Simulation summary

r2SCAN+rVV10 run on amorphous 72.8SnO2·15.6Ga2O3·11.6ZnO (remark: a learned potential made the glass) finished: site-averaged Ga Born charge = 3.05 e, site-averaged O Born charge = -2.04 e, site-averaged Sn Born charge = 4.06 e, site-averaged Zn Born charge = 2.27 e
r2SCAN+rVV10 run on amorphous Si0.84B0.16O0.731N0.792 (remark: a learned potential made the glass) finished: site-averaged B Born charge = 2.06 e, site-averaged N Born charge = -2.14 e, site-averaged O Born charge = -1.85 e, site-averaged Si Born charge = 3.23 e